r2SCAN predicts that Ba3ScRhBi4 (I212121) has a density ρ of 7.02 g/cm^3, a decomposition energy (negative if stable) of 307 meV atom⁻¹, an energy of cohesion of 3.44 eV atom⁻¹ and a density of states at the Fermi level of 0.48 per eV per atom.
HSE06 gives Sb2 Se11 W4 (P1) a computed minimum vertical gap between the valence and conduction bands of 1.90 eV and a computed band-gap energy (incl. SOC) of 1.40 eV.
r2SCAN gives Al2 Au2 Sc1 (Pbcm) (non-spin-polarized) a ΔEf of -0.66 eV atom⁻¹.
r2SCAN predicts that Mn3Zn (P4/nmm) has a density ρ of 6.59 g/cm^3, a decomposition energy (negative if stable) of 3 meV atom⁻¹, an energy of cohesion of 2.86 eV atom⁻¹ and a density of states at the Fermi level of 0.61 per eV per atom.
r2SCAN predicts that Ge1 In1 O1 (P2/m) has a net magnetic moment μ of 0.00 μB/atom.
r2SCAN+rVV10 gives Al1 P2 Sc1 (Pmn21) a density ρ of 2.83 g/cm^3, a decomposition energy (negative if stable) of 27 meV atom⁻¹, an energy of cohesion of 4.95 eV atom⁻¹ and a density of states at the Fermi level of 0.06 per eV per atom.
HSE06 predicts that O5 V2 Zr1 (Cmcm) has a ΔEf of -3.06 eV atom⁻¹.
r2SCAN+U+rVV10 gives F7 Fe1 Se1 (R3m) a ΔEf of -2.14 eV atom⁻¹.
Measurements on Os2Be17 (phase not stated) find a density of 5.27 g/cm³ (X-ray density). r2SCAN predicts that Os2Be17 (R-3m) has a density ρ of 5.66 g/cm^3, a decomposition energy (negative if stable) of 52 meV atom⁻¹, an energy of cohesion of 4.40 eV atom⁻¹ and a density of states at the Fermi level of 0.17 per eV per atom.
r2SCAN gives Nb2 O8 W1 (Cm) a net magnetic moment μ of 0.00 μB/atom.
r2SCAN gives Al2 Mg1 O6 Ti1 (P-3m1) a density ρ of 3.32 g/cm^3, a decomposition energy (negative if stable) of 175 meV atom⁻¹ and an energy of cohesion of 6.16 eV atom⁻¹.
r2SCAN+U gives Ni3 O5 Si1 (Pnma) a net magnetic moment μ of 0.00 μB/atom.